* RhSb (Pnma): HSE06 computed fundamental gap including spin–orbit effects 0.00 eV
* ScFeB₂ (Pnma, #62): r²SCAN Js 0.30 T, spin polarization P at the Fermi energy -37 %
* Hf₂CuSi₄ (Cmcm, #63): r²SCAN real part of the relative permittivity at 633 nm 5.1, dielectric loss factor ε″ at 633 nm wavelength 24
* Tl3Sc2CrSe6 (C2/m): r²SCAN+rVV10 formation energy -1.2 eV atom⁻¹
* RbAuPuTe₃ (Cmcm, #63): r²SCAN+rVV10 average volume per atom 33 Å³/atom
* Y3ScMg2 (P4/mmm): r²SCAN D_calc 3.52 g/cm3
* ScNi5Sb (P4/mmm), 121Sb Mössbauer spectrum: r²SCAN chemical isomer shift of antimony with respect to InSb 2.04 mm/s, quadrupole coupling eQV_zz at the Sb site 0.88 mm/s, EFG tensor eigenvalue Vzz for Sb -2.00 ×10²¹ V/m², EFG asymmetry parameter η at the Sb site 0.00
* SrCaMgSbAs (Cmc2₁, #36): r²SCAN+rVV10 c-axis hole effective mass 0.19 mₑ, mh* (∥ b) 0.59 mₑ, m*h,a 1.1 mₑ
* YAgAuSi₂ (I-4m2, #119): r²SCAN dNN(Si–Si) 2.28 angstrom, closest Ag–Si contact distance 2.56 angstrom, closest Au–Si contact distance 2.56 angstrom, closest Y–Si contact distance 3.17 angstrom
* Ge₇Si₂₅ (P1, #1): r²SCAN shifted to the HSE06 gap computed E_onset − Eg 1.45 eV, threshold energy for direct absorption of 10 per micrometer 3.05 eV, direct contribution to the absorption coefficient at 589 nm 0.31 per μm, maximum theoretical PV efficiency for a 0.5-micrometer-thick absorber (direct absorption only) 6.9 %
* Sm₃Co₆Sn₅ (Immm, #71): r²SCAN C44 58.1 GPa, C55 78.3 GPa, C66 43.9 GPa
* Ba4P3 (Pbam): r²SCAN+rVV10 shear modulus of elasticity 17.7 GPa, elastic modulus (E) 45.3 GPa, Poisson ratio 0.28, D_calc 4.55 g/cm3, bulk modulus −V(∂P/∂V) 34.0 GPa, AU 0.16